Calculated properties

r2SCAN run on amorphous InGaZnO4, O atom (bonded to 2 Ga and 2 Zn; to 2 Ga and 1 Zn without the defect; 3.80 Å from the defect) at interstitial H (charge +1; as a hydroxyl; nearest metals Zn at 2.3 Å, Zn at 2.6 Å, Zn at 2.6 Å, Zn at 2.7 Å and Ga at 2.8 Å) (remark: such values missed their lab check; a learned potential made the glass) finished: ¹⁷O QCC (C_Q) = 1.59 MHz, electric field gradient asymmetry parameter = 0.49